First-principles data

compound  space group  system  theory  remark  result  lab value
layered hexagonal aluminum nitride  P6_3/mmc  +1.5% (10-10) biaxial strain, out-of-plane dimension fixed  GW (G0W0@PBE)  -  computed bandgap energy 4.44 eV  unstrained AlN (phase not stated): band gap = 6.2 eV (extrapolated to 0 K, Varshni fit)
monoclinic LuAlSi2O7  C2/c  fixed LuScSi2O7 cell  mBJ  -  CBM effective mass 0.49 m0  -
In2AlAs2Sb  P3m1  at 3 GPa  DFT-PBEsol  without LO-TO splitting  maximum zone-center phonon frequency (no LO-TO splitting) 320 cm⁻¹  -
orthorhombic tantalum pentoxide (Ta2O5)  Pmm2  uniaxial strain ∥ [001]: -0.5%  DFT-r2SCAN  -  a-axis lattice constant 3.842 Å; unit-cell parameter b 7.356 Å; lattice constant c 6.167 Å; calculated density 8.420 g/cm^3; mean nearest-neighbor separation 1.937 Å; minimum first-shell distance around Ta 1.919 Å  unstrained Ta2O5 (phase not stated): density = 8.2 g/cm³ (given as specific gravity)